Calculated properties

ThPt2Ge2 (P4/nmm), +1% (001) biaxial strain by DFT (r2SCAN) => volume 19 Å³ per atom
Sc3Ga2N5 (C2/m) by PET-OMAD-S (machine-learned potential) => volume 11 Å³ per atom
Ca2AsH (P-6m2), at 6 GPa by LAK => volume 26 Å³ per atom
HfWCN (R3m) by MACE-MPA-0 (machine-learned potential) => volume 11 Å³ per atom
TaNb4N5 (P-6m2), +0.5% (0001) biaxial strain by DFT (PBEsol) => volume 11 Å³ per atom
K2Mn2PAs (P4mm) by MACE-MPA-0 (machine-learned potential) (remark: doubtful: it relaxed to a cell whose proportions differ from the given one's by over 8%) => volume 27 Å³ per atom
ZrTaMoSi6 (P2) by PET-OMAD-S (machine-learned potential) => volume 15 Å³ per atom
PtNi3Si4 (Pm), +1.5% (001) biaxial strain by DFT (PBEsol) => volume 13 Å³ per atom